When [Cr(OH)3(H2O)3](aq) (geometry: octahedral, multiplicity: 4) is calculated with B3LYP-D4/C-PCM with 12 explicit outer waters, the average Cr–OH bond length is 1.950 Å, the Cr–water bond distance (avg.) is 2.078 Å, the average number of HBs donated to the outer solvating waters is 8 and the average number of hydrogen bonds accepted from outer-sphere water molecules is 6.7.